Calculated properties

crystal  symmetry  system  functional  remark  unstable stacking fault energy γ_usf with relaxation only normal to the slip plane [mJ/m²]  generalised stacking fault energy at complete slip, with relaxation restricted to the normal direction [mJ/m²]
NbC  Fm-3m  slip by 1/6[-1-12] on (111)  PBEsol on r2SCAN geometries  not checked against measurements  1697  792